Simulation summary

Within r²SCAN, Ti on B's site in zinc-blende BP in F-43m is found to have a nearest-neighbor Ti-P distance (charge state +1) of 2.20 Å, an off-center displacement of Ti (charge state +1) of 0.87 Å, a nearest-neighbor Ti-P distance (charge state 0) of 2.20 Å and an off-center displacement of Ti (charge state 0) of 1.09 Å.